Calculated properties

CsMnVO4 in P1, #1 by r²SCAN+U -> density 3.44 g/cm³, energy above competing phases 38 meV/atom
Rb3YCl6 in P4_2/m, #84 by G0W0@r²SCAN (with r²SCAN's spin-orbit coupling added) -> computed least direct gap by G0W0 with spin-orbit coupling 8.50 eV, computed excess of the least direct gap over the band gap by G0W0 with spin-orbit coupling 0.02 eV